Compound	Space group	Case	Method	Surface energy [J/m²]
KLiAgSbS<sub>4</sub>	I-4, #82	(301) face	r²SCAN+rVV10	0.42